Crystal, Symmetry, System, Functional, Remark, Result
Ca2LaIn9, P4/mmm, "Cd substituting for In (site 4 of 4), 1 in 18", r2SCAN, -, lattice constant a 4.717 Å; lattice constant c 14.05 Å; mean distance from the doped site to its 12 nearest neighbours 3.324 Å; change in volume per atom -0.299 %
Cr₇Co intermetallic, "P4/mmm, #123", intermediate defect pair, mBEEF, doubtful, density of states within about 0.4 eV of the Fermi level 0.534 states/eV per atom; spin polarisation near the Fermi level 68.20 %; net spin moment of the cell 6.646 μB; largest spin moment on one atom 2.866 μB